First-principles data

Sc2AsTe [P63/mmc] by r2SCAN meta-GGA -> volumetric mass density 5.31 g/cm³, ΔE vs. competing phases -30 meV per atom, DOS at the Fermi level 0.54 per eV per atom
α-MoB2 [P6/mmm] by r2SCAN meta-GGA -> volumetric mass density 7.45 g/cm³, cohesive energy E_c 6.26 eV atom⁻¹, DOS at the Fermi level 0.488 per eV per atom [lab value: density = 7780 kg/m³ (AlB2 type), cohesive energy = 6.55 eV per atom (hexagonal, atomization energy from thermochemical data at 298 K)]
In6MoO12 (indium molybdenum oxide) [R-3] by r2SCAN meta-GGA -> volumetric mass density 6.98 g/cm³, ΔE vs. competing phases 78 meV per atom, cohesive energy E_c 4.68 eV atom⁻¹
Ca3Sc2Ge3O12 [Ia-3d] by r2SCAN meta-GGA -> volumetric mass density 4.21 g/cm³, ΔE vs. competing phases -67 meV per atom, cohesive energy E_c 5.94 eV atom⁻¹
Si2BP [I-42d] by r2SCAN meta-GGA -> volumetric mass density 2.68 g/cm³, ΔE vs. competing phases 36 meV per atom, cohesive energy E_c 4.93 eV atom⁻¹
Zr6C5N [C2/m] by r2SCAN meta-GGA -> volumetric mass density 6.66 g/cm³, ΔE vs. competing phases -2 meV per atom, cohesive energy E_c 7.61 eV atom⁻¹, DOS at the Fermi level 0.15 per eV per atom
Ti2GaB (titanium gallium boride) [P63/mmc] by GGA-PBEsol -> volumetric mass density 5.09 g/cm³, ΔE vs. competing phases 283 meV per atom, DOS at the Fermi level 0.65 per eV per atom
HfNb2Sn intermetallic [P42/mmc] by GGA-PBEsol -> volumetric mass density 10.51 g/cm³, ΔE vs. competing phases 61 meV per atom, DOS at the Fermi level 1.56 per eV per atom